First-principles data

We ran r²SCAN on ScZrPt2 (Amm2) and found that its wavelength (dip in reflectance) is 620 nm and its reflectance (dip in reflectance) is 47 %.
We ran r²SCAN on Cu5In (C2/m) and found that its wavelength (dip in reflectance) is 490 nm and its reflectance (dip in reflectance) is 45 %.
When Ac2Ni2Br (R-3m) is calculated with r2SCAN+rVV10, the wavelength (dip in reflectance) is 420 nm and the reflectance (dip in reflectance) is 37 %.
We ran r²SCAN on D022 TiAl3 and found that its wavelength (dip in reflectance) is 460 nm and its reflectance (dip in reflectance) is 52 %.
When HoNiSb2 (P4/nmm) is calculated with r²SCAN, the wavelength (dip in reflectance) is 560 nm and the reflectance (dip in reflectance) is 40 %.
We ran r²SCAN on Ca2NiIrN2 (P42/mnm) and found that its wavelength (dip in reflectance) is 440 nm and its reflectance (dip in reflectance) is 34 %.
When Ti4Zn2N (Fd-3m) is calculated with r²SCAN, the wavelength (dip in reflectance) is 630 nm and the reflectance (dip in reflectance) is 50 %.
We ran r²SCAN on ScGa3 (P63/mmc) and found that its wavelength (dip in reflectance) is 660 nm and its reflectance (dip in reflectance) is 62 %.
We ran r²SCAN on Ba2Ga7Ge (P-4m2) and found that its wavelength (dip in reflectance) is 610 nm and its reflectance (dip in reflectance) is 57 %.
We ran r²SCAN on CrMn2B6 (Immm) and found that its wavelength (dip in reflectance) is 460 nm and its reflectance (dip in reflectance) is 47 %.
We ran r²SCAN on ScFePt2 (P4/mmm) and found that its wavelength (dip in reflectance) is 630 nm and its reflectance (dip in reflectance) is 51 %.
When Ru2TiGe (P4/mmm) is calculated with r²SCAN, the wavelength (dip in reflectance) is 390 nm and the reflectance (dip in reflectance) is 53 %.
We ran r²SCAN on SrIrAs2 (R-3m) and found that its wavelength (dip in reflectance) is 480 nm and its reflectance (dip in reflectance) is 33 %.
When Sc2PtGa2 (P4/mbm) is calculated with r²SCAN, the wavelength (dip in reflectance) is 600 nm and the reflectance (dip in reflectance) is 44 %.
We ran r²SCAN on Sr2Pd4AlGe3 (P-4m2) and found that its wavelength (dip in reflectance) is 720 nm and its reflectance (dip in reflectance) is 66 %.
We ran r²SCAN on LaPd2Sn2 (C2/m) and found that its wavelength (dip in reflectance) is 490 nm and its reflectance (dip in reflectance) is 35 %.
When Ca2YAl9 (R-3m) is calculated with r²SCAN, the wavelength (dip in reflectance) is 510 nm and the reflectance (dip in reflectance) is 64 %.
When Sc4Ru2PdSn (R-3m) is calculated with r²SCAN, the wavelength (dip in reflectance) is 620 nm and the reflectance (dip in reflectance) is 40 %.
We ran r²SCAN on ordered MgGa0.5Al4.5 (P4/mmm) and found that its wavelength (dip in reflectance) is 720 nm and its reflectance (dip in reflectance) is 80 %.
We ran r²SCAN on CeEu2Si4 (Immm) and found that its wavelength (dip in reflectance) is 600 nm and its reflectance (dip in reflectance) is 39 %.
When Ni8RhS8 (Fm-3m) is calculated with r²SCAN, the wavelength (dip in reflectance) is 400 nm and the reflectance (dip in reflectance) is 47 %.
When MnPdAuAl (F-43m) is calculated with r²SCAN, the wavelength (dip in reflectance) is 450 nm and the reflectance (dip in reflectance) is 32 %.
When ScIrAl (Pnma) is calculated with r²SCAN, the wavelength (dip in reflectance) is 580 nm and the reflectance (dip in reflectance) is 49 %.
When K2TlTe2 (Ibam) is calculated with r2SCAN+rVV10, the wavelength (dip in reflectance) is 530 nm and the reflectance (dip in reflectance) is 19 %.